Computed values

Na2Ge3P3 (space group C2/m)
functional: r2SCAN
ω_max: 392 cm⁻¹
highest LO phonon frequency at Γ: 392 cm⁻¹
phonon band centre: 202 cm⁻¹
ΘD from the first moment of the phonon DOS: 387 K
width of the largest phonon bandgap: 50 cm⁻¹
zero-point energy: 37.6 meV/atom

tetragonal distrontium rhodate (space group I4/mmm)
functional: r2SCAN
remark: has imaginary modes; may be too low, without LO-TO splitting
ω_max: 744 cm⁻¹

trigonal lithium hexafluorozirconate
functional: r2SCAN
ω_max: 634 cm⁻¹
highest LO phonon frequency at Γ: 634 cm⁻¹
phonon band centre: 298 cm⁻¹
ΘD from the first moment of the phonon DOS: 571 K
width of the largest phonon bandgap: 0 cm⁻¹
zero-point energy: 55.4 meV/atom

rhombohedral ordered Mg₀.₅Zn₀.₅Se (space group R3m)
functional: r2SCAN+rVV10
ω_max: 340 cm⁻¹
highest LO phonon frequency at Γ: 340 cm⁻¹
phonon band centre: 175 cm⁻¹
ΘD from the first moment of the phonon DOS: 335 K
width of the largest phonon bandgap: 54 cm⁻¹
zero-point energy: 32.5 meV/atom